Calculated properties

DFT (PBEsol) gives Bi substituting for Ge in GeSi7 in P-4m2 (1 in 4) a substitutional energy of 1.49 eV.

DFT-LDA gives Sb_S (site 2 of 10) in AgZn₃InS₅ in P1, No. 1 (1/20 substitution) (remark: doubtful: it includes the strain energy of another functional's geometry) a substitutional energy of 3.31 eV.

PET-OMat-S (machine-learned potential) gives Ni substituting for Pd (site 4 of 4) in LaPd8In2 in P-1 (1 in 24) a substitutional energy of 0.85 eV.

HSE06 hybrid DFT predicts that Au_Ag (14-fold site) in LaAg₈Cu₄ in C2/m, No. 12 (1/16 substitution) has a substitutional energy of -0.39 eV.

r²SCAN+D3(BJ) predicts that Hf_Ta in ditantalum silicide in I4/mcm, No. 140 (1/16 substitution) has a substitutional energy of -0.18 eV.

r²SCAN-L predicts that Hf substituting for Sc (next to 12 Al, 1 La and 3 Sc) in LaSc3Al8 in P3m1 (1 in 9) (remark: doubtful: it includes the strain energy of another functional's geometry) has a substitutional energy of 0.19 eV.

PET-OMat-S+D3(BJ) (machine-learned potential) gives Mg_Ru in RuAl₂ in I4/mmm, No. 139 (1/9 substitution) a substitutional energy of 3.14 eV.

DFT (PBEsol) predicts that In substituting for Ca (11-fold site) in Ca3SiO in Imma (1 in 18) (remark: doubtful) has a substitutional energy of 2.07 eV.